Task: estimate the r2SCAN meta-GGA result for Fe₂BP₃O₁₂ [P6₃/m].
Answer: calculated band gap 2.27 eV